O-covered Re(0001) under a strain of +1.5%
functional: PET-MAD (a learned potential)
O adsorption energy at 1/4 ML coverage: -5.04 eV
energy of adsorption of additional oxygen from 1/4 up to 1/2 monolayer coverage: -4.84 eV
O adsorption energy (θ = 1/2 → 1 ML): -3.91 eV
perpendicular stretch frequency ν_⊥ of O adatoms at 1/4 ML: 532 cm^-1

oxygen on Ir(111) at -3% strain
functional: r2SCAN (VASP)
O adsorption energy at 1/4 ML coverage: -1.53 eV
energy of adsorption of additional oxygen from 1/4 up to 1/2 monolayer coverage: -1.13 eV
O adsorption energy (θ = 1/2 → 1 ML): 0.116 eV
work function change at 1/4 ML: 0.46 eV

O adsorbed on monolayer Ir on Pt/Pd(111)
functional: r2SCAN (our DFT code, four layers)
O adsorption energy at 1/4 ML coverage: -2.36 eV
energy of adsorption of additional oxygen from 1/4 up to 1/2 monolayer coverage: -1.86 eV
O adsorption energy (θ = 1/2 → 1 ML): -0.974 eV
work function change at 1/4 ML: 0.10 eV

O/Tc(0001)
functional: r2SCAN (VASP, four layers)
O adsorption energy at 1/4 ML coverage: -3.76 eV
energy of adsorption of additional oxygen from 1/4 up to 1/2 monolayer coverage: -3.53 eV
work function change at 1/4 ML: 0.29 eV
perpendicular stretch frequency ν_⊥ of O adatoms at 1/4 ML: 519 cm^-1

O-covered Co(0001) under a strain of +4%
functional: BEEF-vdW (VASP)
O adsorption energy at 1/4 ML coverage: -2.71 eV
energy of adsorption of additional oxygen from 1/4 up to 1/2 monolayer coverage: -1.94 eV
work function change at 1/4 ML: 0.53 eV
perpendicular stretch frequency ν_⊥ of O adatoms at 1/4 ML: 436 cm^-1

oxygen on Ni_ML/Cu(111)
functional: BEEF-vdW (VASP)
O adsorption energy at 1/4 ML coverage: -2.47 eV
work function change at 1/4 ML: 0.53 eV

O* on the Ir monolayer of Ir/Os/Ru(0001) with +6% applied strain
functional: PET-MAD (a learned potential)
O adsorption energy at 1/4 ML coverage: -2.86 eV
energy of adsorption of additional oxygen from 1/4 up to 1/2 monolayer coverage: -2.16 eV
O adsorption energy (θ = 1/2 → 1 ML): -1.36 eV
perpendicular stretch frequency ν_⊥ of O adatoms at 1/4 ML: 424 cm^-1

O-covered Pd(111) under a strain of -4%
functional: r2SCAN (our DFT code, free layers: 2, layers: 4)
O adsorption energy at 1/4 ML coverage: -1.07 eV
energy of adsorption of additional oxygen from 1/4 up to 1/2 monolayer coverage: -0.449 eV
O adsorption energy (θ = 1/2 → 1 ML): 1.27 eV
work function change at 1/4 ML: 0.56 eV
perpendicular stretch frequency ν_⊥ of O adatoms at 1/4 ML: 489 cm^-1